Computed values

Crystal  Space group  Case  Functional  ΔE_rxn for hydrolytic decomposition yielding H2Se [eV per H₂O]
Mg2Zn3Se5  I-4m2  anion: Se  r2SCAN+rVV10  -0.46
VSe2  P6_3/mmc  anion: Se  r2SCAN+rVV10  -0.13